Computed values

| compound | symmetry | case | theory | result |
|---|---|---|---|---|
| LiCuCdSiSe4 | I-4 | - | r2SCAN+rVV10 | density 4.82 g/cm³; energy above competing phases 7 meV/atom; cohesive energy 3.54 eV/atom |
| trigonal BeAl10Si5C4N12 | P3m1 | - | hybrid DFT (HSE06) | formation energy -1.14 eV per atom |
| triclinic Hg3Sb4Te4F28 | P-1 | - | r2SCAN+rVV10 | density 5.59 g/cm³; energy above competing phases 48 meV/atom; cohesive energy 3.39 eV/atom |
| monoclinic SrVSi2O6 | C2/c | neutral Si monovacancy | r2SCAN+U | change of the net moment by a vacancy 2 μB |
| Ra3(AsO4)2 | P-3 | - | DFT (r2SCAN) | electronic permittivity 2.69; lowest optical vibration at Γ 46 cm⁻¹; highest vibration at Γ, with the longitudinal shift 948 cm⁻¹ |
| TbIr2P | P21/c | (102) surface | DFT (r2SCAN) | surface energy 1.52 J/m² |
| rhombohedral SrZr4CN4 | R-3m | - | DFT (r2SCAN) | magnetic moment 0.00 μB per atom |
| orthorhombic TaAu2 | Immm | - | DFT (r2SCAN) | density 18.57 g/cm³; energy above competing phases 46 meV/atom; cohesive energy 4.99 eV/atom; states at Fermi level 0.33 per eV per atom |
| orthorhombic Ni3In6Te | Fmm2 | (3 1 1) facet, without spin polarization | DFT (r2SCAN) | surface energy 0.56 J/m² |
| cubic Cs2AgAlF6 | Fm-3m | - | hybrid DFT (HSE06) | formation energy -2.92 eV per atom |
| M-SmTaO4 | - | - | DFT (r2SCAN) | volume 12.9 Å³ per atom |
| tetragonal KSr3GeSe3 | P-42m | without spin polarization | DFT (r2SCAN) | volume 31.6 Å³ per atom |
| trigonal Ni2IrGa3 | P-3m1 | - | DFT (r2SCAN) | density 11.30 g/cm³; energy above competing phases 82 meV/atom; cohesive energy 4.51 eV/atom; states at Fermi level 0.63 per eV per atom |
| monoclinic VO(NO3)3 | P21/c | (0 1 1) facet | r2SCAN+rVV10 | surface energy 0.13 J/m² |
| rhombohedral CsSn2CN3H6Br6 | R3 | - | r2SCAN+rVV10 | density 3.57 g/cm³; cohesive energy 3.50 eV/atom |
| Co5Ga4Te2 | R-3m | - | DFT (r2SCAN) | largest atomic moment 0.97 μB; magnetisation 0.00 T; size of the spin polarisation at Fermi level 0.00 %; lead of parallel spins over the best other order -13.3 meV per magnetic atom |